Simulation summary

At the BEEF-vdW level, a neutral Ru-on-In antisite in Nb2Ru3In (P4/mmm) (24-atom cell) shows a density of states within about 0.4 eV of the Fermi level of 0.920 states/eV per atom.
At the r2SCAN level, N substituting for O (next to 2 Sc and 1 W) in Sc2WBiO8 (Cmmm) (1 in 16) shows a lattice constant a of 6.703 Å, a lattice constant b of 6.883 Å, a lattice constant c of 6.475 Å, a mean distance from the doped site to its 3 nearest neighbours of 2.036 Å and a change in volume per atom of -0.582 %.
At the HSE06 level, a (1 0 0)-oriented surface of Ba₂Ag₃Se₂S₂ (No. 139) (film thickness 4.8 Å) shows a theoretical band gap of 0.0 eV.
At the r2SCAN level, K substituting for Ti in ilmenite NiTiO3 (R-3) (1 in 8) (remark: not the ground state) shows a lattice constant a of 5.075 Å, a lattice constant c of 13.64 Å, a mean distance from the doped site to its 6 nearest neighbours of 2.477 Å and a change in volume per atom of 1.388 %.